Simulation summary

crystal	system	functional	remark	result
gas-phase dissociative ionization e⁻ + AlH(nPr) → AlH + nPr⁺ (rearranged) + 2 e⁻	-	ωB97M-V//ωB97X-D3(BJ)	not checked against measurements	reaction threshold energy from thermochemistry at 0 K 8.71 eV
gaseous Mo(O)H	name: hydridooxomolybdenum	ωB97X-D3(BJ)	-	ω_1 (harmonic, 3 modes in ascending order) 570 cm-1; ω_2 (harmonic, 3 modes in ascending order) 1052 cm-1; ω_3 (harmonic, 3 modes in ascending order) 1822 cm-1
Cu substituting for W at the (211) twin boundary in C11b WSi2	one solute atom per 0.85 nm²	DFT (PBEsol)	not checked against measurements	Δ(2γ_int) per solute atom in the Rice-Wang model, solute at its most stable site on either fracture surface (negative = embrittling) -1.82 eV
the gas-phase ion-pair formation e⁻ + SnClI → SnI⁺ + Cl⁻ + e⁻	-	PBE0-D3(BJ)//ωB97X-D3(BJ)	not checked against measurements	reaction threshold energy from thermochemistry at 0 K 7.31 eV
Si(111), with one H on each top Si atom, then modified (H replaced by F: 5.2 per nm²)	recoil ejection of F from the surface, kick along the outward normal to the F atom, which has 1 F-Si bond to the surface and is outermost, 1.15 nm² cell at 0 K	HSE06 on r2SCAN geometries	the same calculation in r2SCAN missed its lab check on differences between elements' cohesive energies	unrelaxed removal energy of neutral F (all atoms fixed) 5.65 eV
MoBr₂⁻ formation through loss of neutral CO in DEA to gaseous MoBr₂(CO)	-	r2SCAN-D4//ωB97X-D3(BJ)	not checked against measurements	reaction threshold energy from thermochemistry at 0 K -1.20 eV
gaseous BH2(NMe2)	name: (dimethylamino)borane	ωB97M-V//ωB97X-D3(BJ)	not checked against measurements	adiabatic ionization energy (AIE) 9.16 eV
interstitial H in a stack of amorphous SiO2 between Ru(0001) electrodes with 1.1 more O per nm²	9.7 Å from the electrode's outer plane at interface 1, in the amorphous SiO2, 10.5×10¹³ per cm²	hybrid DFT (HSE06)	one site in one model; includes a false magnetism of the electrode	defect charge state in electronic equilibrium with the electrode 1 e; defect-to-electrode electron transfer (Bader charge analysis) 0.56; distance from the H atom to its nearest bonded neighbour, O 1.02 Å; net Bader charge of the H atom 0.68 e